Computed values

F⁻ attack on an InF2(H2O)-NHIn(OH)2(H2O) cluster representing InN with In–N bond rupture in aqueous medium, explicit solvation by 3 further H2O, 1 mol dm⁻³ etchant, mechanism in which the metal first coordinates the new ligand
functional: PBE0-D3(BJ)/SMD//B3LYP-D4
remark: this method missed its lab check; includes the metal's uptake of water; the metal may hold too few waters; forms with a further bridge, which can be much lower, were left out
Gibbs energy of the reactant complex relative to the separated reactants (25 °C): -26.6 kJ/mol
Gibbs energy of the first transition state relative to the separated reactants (In-F forms, 25 °C): 2.3 kJ/mol
Gibbs energy of the intermediate relative to the separated reactants (with the bond whole and a new group other than water on the metal, 25 °C): -34.4 kJ/mol
Gibbs energy of the second transition state relative to the separated reactants (In-N breaks, 25 °C): 39.8 kJ/mol
Gibbs energy of the product complex relative to the separated reactants (25 °C): -36.6 kJ/mol

niobium diboride (NbB2) (P6/mmm, hexagonal), chlorine at an interstitial site (Cl_i), additional low-lying site, Cl in 2-fold B coordination, offset by 1.11 Å from the nearest unrelaxed B position
functional: DFT-r2SCAN
remark: not checked against measurements; the real crystal is probably full of vacancies, unlike this ideal one; the small cell strains the interstitial, raising its energy
relative energy (above r2SCAN's most stable site, which has Cl next to 1 B; without zero-point energy): 0.24 eV

CH3C(O)2CHC(CH)O* dissociation to CH3C(O)2CHC(C)O* + H* at the (100) surface of iridium
functional: optB88-vdW//rev-vdW-DF2
remark: not checked against measurements
reaction energy (each species adsorbed separately): 0.08 eV

tetragonal barium titanate (P4mm, tetragonal), rhodium at the barium position (RhBa), Δμi = 0 for all elements, relative to the elemental phases
functional: DFT-HSE06
remark: the perfect host is probably unstable at 0 K; a hybrid suits this metal reservoir poorly; not checked against measurements
formation energy with Fermi level at valence band top (charge -1): 9.18 eV

bare Cu(111), band of the C-C stretch of CH bonded to two C and Cu (mixed with the C-C stretch of CH bonded to two C; the lower in wavenumber of 2 such; one mode per cell) at the reacting site after the step RuCp2 → Ru(C5H5)* + C5H5*, 0.9 nm² cell
functional: DFT-PBEsol
remark: such values missed their lab check in r2SCAN+rVV10; the product may have lower forms
harmonic wavenumber: 1067 cm-1

amorphous Ga2O3, O atom (bonded to 3 Ga at 1.87 to 1.98 Å), defect-free quenched configuration #6
functional: LAK on r2SCAN geometries
remark: such values missed their lab check; a learned potential made the glass
quadrupole coupling C_Q of ¹⁷O: -2.60 MHz

an As vacancy near the interface of HfO2 on GaAs(110), 5.0 Å into the GaAs from interface 1, the upper (110) face of GaAs against HfO2, at a site bonded to 4 Ga
functional: HISS
remark: one site in one model; the same calculation in HSE06 missed its lab check
effective correlation energy U (charge +2): -0.29 eV
effective correlation energy U (charge +1): 1.05 eV
effective correlation energy U (charge 0): 0.03 eV

α-cristobalite SiO2(101) surface with 4.9 single silanol groups per nm², band of the Si-O stretch of OH bonded to Si (mixed with the symmetric N-C stretch of CH3 bonded to N; the higher in wavenumber of 2 such; 2 modes per cell) at the reacting site after the step O-H* + Mo(NMe2)4 → O-Mo(NMe2)3* + HNMe2, 1.6 nm² per periodic cell
functional: rev-vdW-DF2
remark: the product may have lower forms
mean length of the stretching bonds: 1.629 Å

CH4 on Ni/Si-terminated NiSi(111) in the presence of preadsorbed CH3 (5.2 × 10¹⁴ cm⁻²), slab cell with a surface area of 1.16 nm²
functional: rev-vdW-DF2
net Bader charge on the adsorbate: -0.01 e
work function change on adsorption: -0.02 eV
highest harmonic wavenumber of the adsorbate: 3052 cm-1

bilayer of BiTeBr (Te-Bi-Br from the bottom) sliding from AbC AcB to AbC BaC stacking, anion positions in capital letters, lowest atomic plane first
functional: r2SCAN+rVV10
lattice constant (fixed at the lone layer's): 4.276 Å

alpha-quartz GeO2 (P3121), Mg on Ge's site, net spin 4 μB at charge +2 and 3 μB at charge +1, in a metastable form at charge +2 and +1
functional: HISS
remark: the same atoms are lower as another defect; such values missed their lab check
emission width at 0 K (electron capture at charge +2): 0.53 eV

zinc-blende GaP (F-43m), Pd on Ga's site, net spin 1 μB at charge -2 and 0 μB at charge -3
functional: HSE06 + one-dimensional multiphonon theory
remark: such values missed their lab check badly, and real capture can be far faster
direct multiphonon capture cross-section at 300 K (electron capture at charge -2): 1.7e-18 cm²
direct multiphonon capture cross-section at 150 K (electron capture at charge -2): 1.9e-19 cm²
direct multiphonon capture cross-section at 450 K (electron capture at charge -2): 4.2e-18 cm²
direct multiphonon capture coefficient at 300 K (electron capture at charge -2): 3.2e-11 cm³/s
activation energy of the capture cross-section near 300 K (electron capture at charge -2): 0.07 eV

amorphous In-Ga-Zn oxide (In:Ga:Zn = 1:1:4), O atom (bonded to 1 Ga and 2 Zn; 3.23 Å from the defect) at an O vacancy holding one H (charge -1; as H on metal; the missing O was bonded to 1 Ga and 2 Zn; nearest metals Zn at 1.4 Å, Ga at 1.8 Å, Zn at 2.0 Å, Zn at 3.4 Å and In at 3.6 Å)
functional: HSE06 on r2SCAN geometries
remark: such values missed their lab check; a learned potential made the glass; it may ionize in a larger cell; metals trap two of the electrons, and in HSE06 such forms are almost never as stable as charge +1
quadrupole coupling C_Q of ¹⁷O: 5.66 MHz

chlorinated rutile TiO2(110), with 2.6 terminal Cl and 2.6 bridging Cl per nm², C atom (bonded to 3 H and C) of intact adsorbed EtOH, adsorbate coverage of 0.87 per nm²
functional: HSE06 ΔSCF on r2SCAN+rVV10 geometries
remark: its lab check passed, but had no case like this
core-level C 1s binding energy (from the vacuum level of the adsorbate-free surface, calibrated to one measured line): 290.86 eV

reaction W(C6H6)* + O* → W(cyclo[CCHCHCHCHCH])* + OH* on W(110)
functional: harmonic transition-state theory on r2SCAN+rVV10//rev-vdW-DF2
remark: the same calculation in rev-vdW-DF2 missed its lab check on barriers; an adsorbate's ring lies on the surface, and has nearly left its metal; the barrier may be far too high, as the path may not begin at the reactant's lowest pose
log10 of the forward rate constant in s⁻¹ (200 °C, per site at unit coverages): -9.0
log10 of the forward rate constant in s⁻¹ (300 °C, per site at unit coverages): -5.0
log10 of the forward rate constant in s⁻¹ (400 °C, per site at unit coverages): -2.2
log10 of the backward rate constant in s⁻¹ (300 °C, per site at unit coverages): 1.4

a single Mo adatom on two layers of pseudomorphic Co on Rh(111)
functional: DFT-PBEsol
remark: it's partly embedded in the top layer; functionals disagree on its spin; the added element's arrangement is assumed
distance to the nearest Co atom (at its lowest site): 2.21 Å
height above the clean surface's outermost atom (at its lowest site): 0.83 Å
Bader charge (at its lowest site): 0.46 e
magnitude of its Hirshfeld spin moment (at its lowest site): 0.78 μB